Computed values

According to r2SCAN meta-GGA, EuSeO3 (P21/m) has a V/N of 15 Å³/atom.
At the r2SCAN+U level, Ba₂MnIrO₆ (Fm3̄m, #225) shows a V/N of 14 Å³/atom.
At the r2SCAN meta-GGA level, Mo₄CoSiB₂ (I4/mcm, #140) shows a V/N of 12 Å³/atom.
According to HSE06 hybrid DFT, K₃BiF₆ (R3, #146) has a V/N of 20 Å³/atom.